DFT results

compound, symmetry, functional, calculated band gap [eV]
PdAuBi, "Cmcm, orthorhombic", HSE06, 0.00